Simulation summary

Compound	Space group	Functional	Remark	Enthalpy of mixing ΔH_mix from the C2/c end members La₂AsSe and La₂PSe [meV/atom]
monoclinic La₈AsP₃Se₄	C2	optPBE-vdW	doubtful: it includes the strain energy of another functional's geometry	0.770